GGA-PBE predicts that tetragonal PtGe (I-4m2, No. 119) has a density of states within about 0.2 eV of the Fermi level of 0.500 states/eV per atom.